First-principles data

When calcium at the coincidence-lattice interface of copper (111) with the (0001) face of β-phase Si3N4 (area per solute 0.50 nm², supercell with 9:1 surface cells, rotation angle 0°, in-plane strains in Si3N4 of -0.3% and -0.3%) is calculated with DFT-r2SCAN (remark: not checked against measurements; an idealized interface, with no sites tried inside the Si3N4; the conductor would break within itself first; the fracture surfaces are metastable; includes a transfer of charge that parted faces wouldn't have), the solute segregation energy to the free Si3N4 fracture surface relative to a substitutional site in bulk Cu (negative if bound) is -4.44 eV.